{"compound": "Ag3FeV2O8", "space_group": "#15", "method": "r²SCAN+U", "centroid of the Ag-projected phonon DOS [cm^-1]": 75, "centroid of the Fe-projected phonon DOS [cm^-1]": 230, "centroid of the V-projected phonon DOS [cm^-1]": 395, "centroid of the O-projected phonon DOS [cm^-1]": 409}
{"compound": "Ba3SrMg2Si4O14", "space_group": "#8", "method": "r²SCAN", "centroid of the Ba-projected phonon DOS [cm^-1]": 107, "centroid of the Sr-projected phonon DOS [cm^-1]": 130, "centroid of the Mg-projected phonon DOS [cm^-1]": 354, "centroid of the Si-projected phonon DOS [cm^-1]": 585, "centroid of the O-projected phonon DOS [cm^-1]": 470}
{"compound": "BaGa2Te4", "space_group": "#66", "method": "r²SCAN+rVV10", "centroid of the Ba-projected phonon DOS [cm^-1]": 76, "centroid of the Ga-projected phonon DOS [cm^-1]": 160, "centroid of the Te-projected phonon DOS [cm^-1]": 98}
{"compound": "cesium tetrachloroaurate (CsAuCl4)", "space_group": "#15", "method": "r²SCAN+rVV10", "centroid of the Cs-projected phonon DOS [cm^-1]": 54, "centroid of the Au-projected phonon DOS [cm^-1]": 115, "centroid of the Cl-projected phonon DOS [cm^-1]": 177}
{"compound": "MgCd4Se5", "space_group": "#160", "method": "r²SCAN+rVV10", "centroid of the Mg-projected phonon DOS [cm^-1]": 243, "centroid of the Cd-projected phonon DOS [cm^-1]": 101, "centroid of the Se-projected phonon DOS [cm^-1]": 145}
{"compound": "yttrium disilicide (YSi2)", "space_group": "#12", "method": "r²SCAN", "centroid of the Y-projected phonon DOS [cm^-1]": 150, "centroid of the Si-projected phonon DOS [cm^-1]": 284}
{"compound": "AuOF", "space_group": "#148", "method": "r²SCAN", "centroid of the Au-projected phonon DOS [cm^-1]": 154, "centroid of the O-projected phonon DOS [cm^-1]": 537, "centroid of the F-projected phonon DOS [cm^-1]": 282}
{"compound": "monoclinic Cr3Se4", "method": "r²SCAN", "centroid of the Cr-projected phonon DOS [cm^-1]": 196, "centroid of the Se-projected phonon DOS [cm^-1]": 148}
{"compound": "IrO(PO4)", "space_group": "C2/c", "method": "r²SCAN", "centroid of the Ir-projected phonon DOS [cm^-1]": 202, "centroid of the P-projected phonon DOS [cm^-1]": 607, "centroid of the O-projected phonon DOS [cm^-1]": 513}
{"compound": "epsilon-indium monoselenide", "method": "r²SCAN+rVV10", "centroid of the In-projected phonon DOS [cm^-1]": 119, "centroid of the Se-projected phonon DOS [cm^-1]": 144}
{"compound": "K2Ge(IO3)6", "space_group": "#148", "method": "r²SCAN", "centroid of the K-projected phonon DOS [cm^-1]": 117, "centroid of the Ge-projected phonon DOS [cm^-1]": 264, "centroid of the I-projected phonon DOS [cm^-1]": 194, "centroid of the O-projected phonon DOS [cm^-1]": 415}
{"compound": "tantala (Ta2O5)", "space_group": "#12", "method": "r²SCAN+rVV10", "centroid of the Ta-projected phonon DOS [cm^-1]": 188, "centroid of the O-projected phonon DOS [cm^-1]": 439}